We ran DFT-PBEsol on monoclinic Zn2CdMgSeS3 in Cm and found that its mean distance from S to its 4 nearest neighbours is 2.415 Å and its mean distance from Se to its 4 nearest neighbours is 2.504 Å.
We ran DFT (r2SCAN) on orthorhombic Cd6Se4TeS in C222 and found that its mean distance from S to its 4 nearest neighbours is 2.568 Å.
When orthorhombic Zn3BeSe2S2 in Cmm2 is calculated with hybrid DFT (HSE06), the mean distance from S to its 4 nearest neighbours is 2.310 Å.
When monoclinic Zn4Hg2Cd2SeS7 in Pm is calculated with DFT-PBEsol, the mean distance from S to its 4 nearest neighbours is 2.440 Å and the mean distance from Se to its 4 nearest neighbours is 2.499 Å.
We ran DFT (r2SCAN) on triclinic Hg4Cd2Se3S3 in P1 and found that its mean distance from S to its 4 nearest neighbours is 2.572 Å.
We ran hybrid DFT (HSE06) on monoclinic AlAgS2O8 in C2/m and found that its mean distance from S to its 4 nearest neighbours is 1.460 Å.
When monoclinic In4MnMgSe7S in Cm is calculated with DFT-PBEsol, the mean distance from S to its 4 nearest neighbours is 2.614 Å and the mean distance from Se to its 4 nearest neighbours is 2.680 Å.
When Bi2P2TeS in Pmn21 is calculated with DFT-PBEsol, the mean distance from S to its 4 nearest neighbours is 2.824 Å.
We ran DFT (r2SCAN) on monoclinic GaHg2CuTe2S2 in C2 and found that its mean distance from S to its 4 nearest neighbours is 2.468 Å and its mean distance from Te to its 4 nearest neighbours is 2.719 Å.
When orthorhombic Bi4S3OTe2 in C222 is calculated with DFT (r2SCAN), the mean distance from S to its 4 nearest neighbours is 2.719 Å.
We ran DFT-PBEsol on monoclinic AgLi2AsSe3S in Cm and found that its mean distance from S to its 4 nearest neighbours is 2.364 Å and its mean distance from Se to its 4 nearest neighbours is 2.494 Å.
When monoclinic AlMg2NaSeS3 in Cm is calculated with DFT-PBEsol, the mean distance from S to its 4 nearest neighbours is 2.475 Å and the mean distance from Se to its 4 nearest neighbours is 2.588 Å.
We ran DFT (r2SCAN) on triclinic Li4Ge2S3O3 in P1 and found that its mean distance from S to its 4 nearest neighbours is 2.318 Å.
When orthorhombic Na2Ba2SeSF2 in Imma is calculated with hybrid DFT (HSE06), the mean distance from S to its 4 nearest neighbours is 2.780 Å.
We ran hybrid DFT (HSE06) on monoclinic Hg6Mg4Te5S3Se2 in C2 and found that its mean distance from S to its 4 nearest neighbours is 2.594 Å and its mean distance from Te to its 4 nearest neighbours is 2.796 Å.
When monoclinic Zn3Hg3S4Te2 in Cm is calculated with hybrid DFT (HSE06), the mean distance from S to its 4 nearest neighbours is 2.517 Å.
We ran DFT (r2SCAN) on monoclinic Ga2ZnCu2Se2S3 in Cm and found that its mean distance from S to its 4 nearest neighbours is 2.307 Å and its mean distance from Se to its 4 nearest neighbours is 2.426 Å.
We ran DFT (r2SCAN) on monoclinic InHg2AgSeS3 in Cm and found that its mean distance from S to its 4 nearest neighbours is 2.548 Å and its mean distance from Se to its 4 nearest neighbours is 2.654 Å.
We ran DFT (r2SCAN) on triclinic Pt5Se3S in P1 and found that its mean distance from S to its 4 nearest neighbours is 2.420 Å.
When monoclinic Ag5Te2S in C2/c is calculated with DFT (r2SCAN), the mean distance from S to its 4 nearest neighbours is 2.460 Å.
We ran DFT (r2SCAN) on triclinic InLu3S2O4 in P1 and found that its mean distance from S to its 4 nearest neighbours is 2.661 Å.